DFT results

crystal & symmetry & theory & volume [Å³ per atom] \\
\hline
Mg2 Se1 Te1 & R3m & DFT-PBEsol & 29.6 \\
Ga4 Ge2 S1 Se1 & I-4 & DFT-PBEsol & 23.0 \\
Ga3 Mg4 Sn1 Sr4 & Pm & DFT-r2SCAN & 27.8 \\
C3 Ru2 Ta2 & P-1 & PET-OMat-S (machine-learned potential) & 12.0 \\
As1 Bi1 Pt1 & P213 & DFT-PBEsol & 21.4 \\
Ca1 Mn1 Ru1 Si2 & I-4m2 & DFT-PBEsol & 16.2 \\
LuCuO2 & R-3m & DFT-PBEsol & 14.3 \\
Ag1 Y5 & P4/mmm & MACE-MPA-0 (machine-learned potential) & 29.9 \\
Ag2 Au1 In1 Sn1 & Fmm2 & PET-OMat-S (machine-learned potential) & 21.6 \\
Ni2 Pb3 Sn1 Zn1 & Cm & r²SCAN+rVV10 & 20.9 \\
Br2 I1 Ti1 & Ama2 & rVV10 & 30.5 \\
I1 Na1 O6 Sr2 & Fm-3m & WC & 13.5 \\